Formula	Space group	Case	Method	Remark	Result
rhombohedral STeW	No. 160	-	GW (G₀W₀@PBE)	-	computed E_gap 0.78 eV
trigonal AsGaInN	No. 156	-	r²SCAN	doubtful	Fermi velocity averaged over the Fermi surface 3.447 10⁵ m/s
monoclinic CdCoSeTe	No. 8	-	GGA-PBEsol	-	net magnetization 0.00 μB per atom
cubic Pd3Pt	No. 221	in the unit cell of Fe3Pt	SevenNet-l3i5 (machine-learned potential)	-	bulk modulus K 429 GPa
GeSi2	I-4m2	+1% uniaxial strain along [001]	HSE06@PBE	-	computed E_gap 1.10 eV
trigonal F3LiNa2	No. 164	+1% (0001) biaxial strain	GGA-PBE	-	unit-cell parameter a 3.203 Å; length of lattice vector c 7.801 Å; crystal density 2.634 g/cm³; avg. NN distance rNN 2.238 Å; minimum distance from F to its nearest neighbors 2.164 Å; maximum first-shell bond length around fluorine 2.312 Å
trigonal NTa2	No. 162	-	MACE-MPA-0 (machine-learned potential)	-	atomic volume 13.6 A^3/atom
SSeSn	-	2D sheet	HSE06@PBE	doubtful	ionization potential (IP) 5.96 eV